Q: What does DFT (r2SCAN) give for Ca2UCdO6 (Fm-3m)?
A: The formation energy is -2.66 eV per atom.

Q: What does RPA@r²SCAN give for MoNbV2C3 (R3m)?
A: The formation energy is -0.38 eV per atom.